Calculated properties

1. PtCu3 [Pm-3m]: DFT-r2SCAN plasma frequency 6.8 eV, RMS Fermi speed 0.74 ×10⁶ m/s, Allen–Dynes logarithmically averaged phonon energy 15 meV, coupling-weighted RMS phonon energy 19 meV, λ⟨ω²⟩ 47 meV², phonon energy at 50% of the integrated e-ph coupling strength λ 17 meV
2. Sn3Pt2IrY3 [P-62m, no. 189]: PBEsol + spin-orbit coupling plasma frequency along the a axis 2.6 eV, Drude plasma energy ħω_p in the c direction 4.3 eV